Computed values

InGaZnO$_{4}$ in the amorphous state, O atom (bonded to 1 In and 2 Ga; 2.83 Å from the defect) at an O vacancy (charge 0; the missing O was bonded to 3 In and 1 Ga; nearest metals In at 1.5 Å, In at 2.1 Å, Ga at 2.5 Å, In at 2.8 Å and Ga at 3.5 Å) | HSE06 on r²SCAN geometries (remark: such values missed their lab check; a learned potential made the glass) | C_Q(¹⁷O) 5.40 MHz
amorphous SiO$_{2}$ with 4.1 OH/nm², reaction [C4H7O2]* + Ru(EtCp)2 → EtCp* + [C4H7O2]Ru(EtCp) (Ru(EtCp)2 = bis(ethylcyclopentadienyl)ruthenium) at a full inhibitor layer of butanoic acid (bound by nPrCOOH + OH* → C4H7O2* + H2O; 3.4 per nm²), lateral cell area 1.45 nm², under 10 Pa of gas | transition-state theory on HSE06-D3(BJ)//r²SCAN+rVV10 (remark: not checked against measurements; a higher saddle may lie on the way; from a constrained structure, not a true saddle; one patch of a glass that a learned potential made; the slab has a lower form; with estimated vibrations) | log10 of the first-order rate constant for reaction of the adsorbed species, in s⁻¹, at 250 °C -31.5